DFT results

Cd$_2$Mg$_6$S$_5$Te$_3$ [#156], +1% biaxial strain parallel to (0001) by PBEsol => calculated direct band gap 0.569 eV
Al$_3$P$_2$As [#156], pressure: 4 GPa by B3PW91 => calculated electronic band gap 2.43 eV
Ru$_2$NiAl [#225] by revTPSS => density of states within about 0.2 eV of the Fermi energy 1.129 states/eV per atom, average v$_F$ 2.729 10⁵ m/s
Bi$_2$AlS$_4$I [#12] by PET-MAD-S 1.6 (machine-learned potential) => atomic volume 26.1 Å3/atom
Al$_4$Ni$_3$Ag [#115] by optB88-vdW => density of states within about 0.2 eV of the Fermi energy 0.341 states/eV per atom
NbPt2Se4Te2 [Cm], +1% uniaxial strain along [010] by r2SCAN+rVV10 => atomic volume 23.8 Å3/atom
BaCuO6I [P312] by HSE06 (remark: doubtful: the run may have ended in a false, metastable or unconverged electronic or spin state) => calculated electronic band gap 0.00 eV
Mg$_4$SSe$_3$ [#25] by TASK => calculated electronic band gap 4.90 eV